{"compound": "single magnesium adatom on suspended monolayer GaS without defects", "system": "transition-state structure for through-plane migration across the sheet", "method": "r2SCAN+rVV10", "remark": "the highest hop lies on one face, not in the crossing", "deformation energy, E_def, of the 2D sheet [eV]": 3.24}
{"compound": "one P atom on free-standing monolayer h-BN with a four-atom hole (one N and its three neighbours) whose 6 rim atoms are replaced by O", "system": "at the transition state for passing through", "method": "r2SCAN+rVV10", "membrane deformation energy [eV]": 0.27, "total magnetic moment [μ_B]": 1}
{"compound": "Sr/1H-MoTe2 monolayer with one upper-face Te monovacancy (one Sr atom, no substrate)", "system": "transition-state structure for through-plane migration across the sheet", "method": "r2SCAN+rVV10", "deformation energy, E_def, of the 2D sheet [eV]": 4.90}
{"compound": "one Ta atom on free-standing monolayer 1H-MoSe2 with two neighbouring empty Se columns", "system": "at the transition state for passing through", "method": "r2SCAN+rVV10", "deformation energy, E_def, of the 2D sheet [eV]": 1.86}
{"compound": "one He atom on suspended single-layer 1H-MoS2 with one upper-face S replaced by O", "system": "at the TS for diffusion through the layer", "method": "r2SCAN+rVV10", "membrane deformation energy [eV]": 1.23, "total magnetic moment [μ_B]": 0.00, "maximum magnitude of an atomic moment opposed to the main moment, PAW-sphere integrated [μ_B]": 0.64, "maximum atomic magnetic moment, absolute value integrated over the PAW sphere [μ_B]": 0.67}